{"compound": "CoAs2O6", "space_group": "P-31m", "system": "neutral O vacancy", "method": "r2SCANh", "net magnetic moment of the vacancy supercell relative to the pristine supercell [μ_B]": 0.00}
{"compound": "tetragonal MgAg2GeO4", "space_group": "I-4, no. 82", "system": "neutral O vacancy defect (Vac_O)", "method": "DFT-r2SCAN", "net magnetic moment of the vacancy supercell relative to the pristine supercell [μ_B]": 0.00}